Simulation summary

1. Ta3Nb4 (I4/mmm), -2.4% biaxial strain in the (001) plane, other dimensions held: r2SCAN avg. NN distance r_NN 2.813 Å, shortest Ta nearest-neighbour distance 2.816 Å, longest Ta–neighbour distance in the first coordination sphere 2.822 Å
2. CaTiTeO6 (P312, trigonal): r2SCAN computed min. direct gap 3.387 eV
3. Cu2ZnSiSe2Te2 (Fmm2, orthorhombic): SCAN (remark: doubtful: it includes the strain energy of another functional's geometry) formation energy from the elements -0.29 eV per atom
4. Ga2NP (R3m, rhombohedral), +1.5% biaxial strain in the (0001) plane: PBEsol computed band gap 0.00 eV
5. CdInGaSe2Te2 (C2, monoclinic): PBEsol (remark: doubtful) ε_s 12.3
6. tungsten vanadium carbide WV2C3 (Amm2, orthorhombic): PBEsol density of states within about 0.2 eV of the Fermi energy 0.785 states/eV per atom, spin polarization P close to the Fermi level -1.65 %, Voigt–Reuss–Hill shear modulus 183.3 GPa, aggregate Young's modulus Y (VRH) 463.6 GPa, maximum atom-resolved spin moment 0.161 μB, direction-averaged Drude plasma frequency 4.016 eV
7. L21 MgNi2Sb: SevenNet-0 (machine-learned potential) (remark: without LO-TO splitting) top zone-centre optical mode 270 cm-1
8. rubidium silver hafnium sulfide Rb2Ag2HfS4 (C222, orthorhombic): PBEsol (remark: without LO-TO splitting) top zone-centre optical mode 363 cm-1
9. Sc-Al compound Sc4Al3 (P6/mmm, hexagonal): optB88-vdW density of states within about 0.2 eV of the Fermi energy 1.276 states/eV per atom
10. CuGa2S3Br (Cm): r2SCAN+D3(BJ) computed band gap 1.26 eV
11. lutetium zirconium niobium oxide LuZr2NbO8 (I-4, tetragonal): PBEsol Voigt–Reuss–Hill shear modulus 38.22 GPa, aggregate Young's modulus Y (VRH) 106.8 GPa, C11 345.2 GPa, C12 109.3 GPa, C13 88.04 GPa
12. ordered Ga0.25Al0.75P0.75Sb0.25 (Cm, monoclinic), -1% uniaxial strain along [010]: PBEsol strain energy 0.785 meV per atom, uniaxial tensile stress (negative in compression) -1.132 GPa